At the G0W0@ωB97X-D3(BJ)//ωB97X-D3(BJ) level, gaseous MoBr5 (name: molybdenum pentabromide) (remark: not checked against measurements) shows a binding energy of occupied level 1 counted down from the HOMO, degenerate levels counted once of 9.1 eV, a binding energy of occupied level 2 counted down from the HOMO, degenerate levels counted once of 9.4 eV, a binding energy of occupied level 3 counted down from the HOMO, degenerate levels counted once of 9.6 eV, a binding energy of occupied level 4 counted down from the HOMO, degenerate levels counted once of 10.2 eV, a binding energy of occupied level 5 counted down from the HOMO, degenerate levels counted once of 10.4 eV and a binding energy of occupied level 6 counted down from the HOMO, degenerate levels counted once of 10.8 eV. At the DFT (PBEsol) level, the band of the bend of OH bonded to Si (the highest in wavenumber of 3 such; one mode per cell) at the reacting site after the step O-H* + O-MoOCl3* → (O)2MoOCl2* + HCl (earlier: MoOCl4 binds at O-H and loses Cl as HCl) on amorphous SiO2 with a surface OH density of 4.1 nm⁻² (cell covering 1.5 square nanometres) (remark: such values missed their lab check in r2SCAN+rVV10; one small patch, and a learned potential made the glass; another conformer than in r2SCAN+rVV10; the product may have lower forms) shows a harmonic vibrational frequency of 1085 cm⁻¹. At the LAK with a full core hole on r²SCAN geometries level, an O atom (neighbours Ga at 1.82 Å (which has 4 O), In at 2.08 Å (6 O), In at 2.13 Å (5 O)) in amorphous mixed oxide of indium, gallium and zinc in the atomic proportions 3:1:1 (quenched structure 6, no defects, broadening of 1 eV, energy axis shifted so the ZnO peak matches experiment) (remark: not checked against measurements; a learned potential made the glass) shows an O K-edge XAS peak cross-section (1st of 4 peaks) of 1.17 Mb, a σ_abs at O K-edge peak 2 of 4 of 0.75 Mb, a maximum cross-section of the 3rd of 4 peaks in the O K-edge absorption spectrum of 0.72 Mb and a maximum cross-section of the 4th of 4 peaks in the O K-edge absorption spectrum of 0.56 Mb. According to RPBE at r²SCAN's lattice, the S_As–Mg_Ga center in ZB GaAs (charge 0, C3v symmetry, local vibrational mode: the highest of 2, shared by the defect's Mg and S) has an ω_harm (64-site cell, 1 k-point) of 342 cm⁻¹. At the r²SCAN+rVV10//rev-vdW-DF2 level, the reaction Cu(hfac)(vtms)* → Cu(hfac)* + vtms* on Al-terminated θ-CuAl2(001) precovered with 21.9 Cu per nm² (1.83 nm² cell, hfac: hexafluoroacetylacetonate, vtms: vinyltrimethylsilane, SiC5H12) (remark: the same calculation in rev-vdW-DF2 missed its lab check on clean surfaces' barriers; the surface itself rearranges; counts from the reactant's rearranged layer; the layer is metastable) shows a transition-state energy referenced to the vapour-phase reactant of -2.74 eV. At the r²SCAN+rVV10 level, the ligand transfer F* + SiCl4 → Cl* + SiFCl3, which hands Cl to a top Al atom (originally bonded to 3 O and 3 F; already with 2 Cl in place of as many F) on F-terminated α-Al2O3(0001) (15.3 F/nm²) (simulation cell with a 1.37 nm² cross-section parallel to the surface) shows a Bader charge on the reacting Al atom in the transition state of 2.51 e, a Bader charge on the reacting F atom in the transition state of -0.90 e, a Bader charge on the reacting Si atom in the transition state of 2.98 e and a Bader charge on the reacting Cl atom in the transition state of -0.75 e. At the RPBE level, Cl diffusion along the Σ5 (210)[001] symmetric tilt grain boundary in fcc Rh (remark: the same calculation in r2SCAN missed its lab check) shows a segregation energy, E_seg, with respect to the most stable bulk site in Rh (negative for attraction) of -1.43 eV. According to r2SCAN meta-GGA, an O atom (bonded to 3 In and 2 Zn; to 2 In and 2 Zn without the defect; 3.44 Å from the defect) at interstitial H (charge -1; as a hydroxyl; nearest metals Zn at 2.5 Å, Zn at 2.6 Å, In at 2.7 Å, In at 2.8 Å and In at 2.9 Å) in amorphous In-Zn oxide (In:Zn = 2:1) (remark: not checked against measurements; a learned potential made the glass; metals trap two of the electrons, and in HSE06 such forms are almost never as stable as charge +1; includes a lasting rearrangement of the glass; without the cell's charged background, about 0.2 eV higher per unit of positive charge; with the core hole its sign may differ) has an O 1s BE shift (initial state only) vs. mean O BE of the defect-free film of 0.19 eV and an initial-state ΔBE(O 1s) vs. the same atom without the defect of 0.29 eV.